DFT results

Task: estimate the PBEsol ΔSCF on HSE06 geometries result for a Zr atom (bonded to 6 O at 2.10 to 2.30 Å and 1 Cl at 2.42 Å; bonded to the added Cl; 1.7 Å into the orthorhombic Hf0.5Zr0.5O2 from the interface) at an O vacancy with added Cl (charge 0; spin moment 1 μB; 0.6 Å into the orthorhombic Hf0.5Zr0.5O2 from the interface) in a stack of orthorhombic Hf0.5Zr0.5O2(100) film on an amorphous SiO2 substrate (remark: atoms' shifts narrowly missed their lab check; one small model of the interface; the alloy is an ordered stand-in).
Answer: initial-state part of the Zr 3d shift (relative to the mean line inside the orthorhombic Hf0.5Zr0.5O2 without the defect) -0.69 eV and final-state (screening) part of the Zr 3d shift (relative to the mean line inside the orthorhombic Hf0.5Zr0.5O2 without the defect) -0.70 eV

Q: What does PBEsol ΔSCF on HSE06 geometries give for a Zr atom (bonded to 6 O at 2.03 to 2.31 Å; 2.5 Å from the defect's centre; 4.1 Å into the amorphous ZrO2 from the interface) at an O vacancy (charge +1; spin moment 1 μB; 5.6 Å into the amorphous ZrO2 from the interface) in a stack of a-ZrO2-coated a-Al2O3 (remark: atoms' shifts narrowly missed their lab check; one small model of the interface; includes a wider rearrangement of the stack)?
A: The initial-state part of the Zr 3d shift (relative to the mean line inside the amorphous ZrO2 without the defect) is 0.09 eV and the final-state (screening) part of the Zr 3d shift (relative to the mean line inside the amorphous ZrO2 without the defect) is -0.66 eV.